Task: estimate the DFT (r2SCAN) result for CoAlB$_{3}$O$_{8}$H (P2$_{1}$/m, #11).
Answer: modulus of rigidity 168 GPa and Young modulus 407 GPa

Q: What does DFT (r2SCAN) give for Sr2AlGeRu2O10 (P2/c)?
A: The largest altermagnetic splitting between spin-up and spin-down bands is 0.21 eV, the avg. altermagnetic splitting ΔE$_{avg}$ is 0.059 eV and the stabilization energy of the best altermagnetic state over the best non-altermagnetic state is 14.3 meV per magnetic atom.

Q: What does r2SCAN+rVV10 give for Th$_{2}$BTe (R$\bar{3}$m, #166)?
A: The ΔH$_{f}$ is -0.86 eV atom⁻¹.

Task: estimate the DFT-PBEsol result for the (21-30) surface of TiVGa (P63/mmc).
Answer: γ$_{surf}$ 2.30 J m⁻²

Q: What does DFT (r2SCAN) give for AlCo$_{4}$Fe$_{2}$Si (P4/mmm, #123)?
A: The bulk modulus B is 219 GPa.

Q: What does DFT (r2SCAN) give for RuZn$_{3}$O$_{4}$ (I4/mmm, #139)?
A: The theoretical density is 7.56 g/cm3, the E$_{compound}$ − E$_{competing}$ phases is 321 meV/atom and the crystal binding energy relative to isolated atoms is 3.89 eV atom⁻¹.

Task: estimate the DFT (r2SCAN) result for Hg$_{3}$BiSeS$_{3}$Br (P6$_{3}$mc, #186).
Answer: optical dielectric constant calculated with r2SCAN 7.66

Task: estimate the r2SCAN+rVV10 result for RbCl (Pm-3m).
Answer: theoretical density 3.42 g/cm3, E$_{compound}$ − E$_{competing}$ phases -357 meV/atom and crystal binding energy relative to isolated atoms 3.35 eV atom⁻¹
In the lab, RbCl (Fm-3m) shows a cohesive energy of 151.6 kcal/mol, or 3.287 eV per atom. In the lab, RbCl (cubic, Fm-3m) shows a density of 2.76 g/cm³ (298 K).

Task: estimate the DFT (r2SCAN) result for the (21$\bar{3}$1) facet of Nb$_{2}$TiO$_{6}$ (P321, #150).
Answer: γ$_{surf}$ 1.12 J m⁻²

Q: What does r2SCAN+rVV10 give for ZrSr$_{2}$Se$_{4}$ (Pbam, #55)?
A: The volume is 28.1 Å^3/atom.

Task: estimate the hybrid DFT (HSE06) result for W$_{2}$V$_{2}$CaSrBa$_{2}$O$_{12}$ (R$\bar{3}$, #148).
Answer: volume 12.7 Å^3/atom

Q: What does r2SCAN+U give for AlInNi$_{2}$O$_{5}$ (Cmcm, #63)?
A: The net spin moment is 0.00 μ_B/atom.

Task: estimate the DFT (r2SCAN) result for Ni$_{2}$Mn$_{3}$Si (Fd$\bar{3}$m, #227) (remark: the magnetic order is undecided).
Answer: site magnetic moment (max.) 3.75 μ_B, μ$_{0M}$ 0.65 T, spin polarization ratio at the Fermi energy (absolute value) 15 % and min(E$_{non}$-FM) − E$_{FM}$ -1 meV per magnetic atom

Q: What does DFT (r2SCAN) give for the (112) facet of Fe$_{2}$GeO$_{5}$ (Pbam, #55) (remark: may be polar)?
A: The γ$_{surf}$ is 1.14 J m⁻².

Q: What does hybrid DFT (HSE06) give for MoY$_{2}$O$_{5}$ (P4/m, #83)?
A: The volume is 13.1 Å^3/atom.

Q: What does r2SCAN+rVV10 give for TaSnAlO$_{6}$ (P321, #150)?
A: The computed smallest valence-to-conduction band separation at the same k-point is 3.69 eV.

Q: What does DFT (r2SCAN) give for CdGeAs$_{2}$ (P$\bar{4}$m2, #115)?
A: The ΔH$_{f}$ is -0.08 eV atom⁻¹.
Measurements on CdGeAs2 (I-42d) find a formation enthalpy of -64.8 kJ/mol, or -0.168 eV/atom.

Q: What does hybrid DFT (HSE06) give for TiSc$_{2}$O$_{5}$ (Cm, #8)?
A: The computed smallest valence-to-conduction band separation at the same k-point is 5.12 eV.

Task: estimate the DFT (r2SCAN) result for SnCuTi$_{2}$ (I4/mmm, #139).
Answer: volume 16.7 Å^3/atom

Q: What does r2SCAN+U+rVV10 give for SnHfCo$_{2}$O$_{6}$ (P$\bar{3}$m1, #164)?
A: The net spin moment is 0.00 μ_B/atom.

Task: estimate the r2SCAN+rVV10 result for IrSb$_{2}$O$_{5}$ (Cc, #9) (remark: the magnetic order is undecided).
Answer: site magnetic moment (max.) 0.29 μ_B, μ$_{0M}$ 0.02 T, spin polarization ratio at the Fermi energy (absolute value) 8 % and min(E$_{non}$-FM) − E$_{FM}$ 0.0 meV per magnetic atom

Task: estimate the DFT (r2SCAN) result for ZnCo (P4/mmm, #123).
Answer: volume 12.1 Å^3/atom

Task: estimate the DFT (r2SCAN) result for the (01$\bar{1}$8) facet of Zr$_{2}$CuN$_{3}$ (R3m, #160).
Answer: γ$_{surf}$ 1.41 J m⁻²

Task: estimate the r2SCAN+U result for V$_{3}$Mg$_{4}$O$_{7}$ (R$\bar{3}$, #148).
Answer: net spin moment 0.00 μ_B/atom